When the reaction HfCl4 → HfCl3* + Cl* at a full inhibitor layer of butyl(dimethylamino)dimethylsilane (bound by SiMe2(nBu)(NMe2) + H* → SiC6H15* + C2H7N; 2.5 per nm²), less one molecule per cell, on a-HfO2 slab with 6.7 surface OH per nm² (surface cell area 1.19 nm²) is calculated with rev-vdW-DF2//r²SCAN+rVV10 (remark: not checked against measurements; one patch of a glass that a learned potential made), the reaction energy (from the separated reactants to the adsorbed products) is -0.88 eV.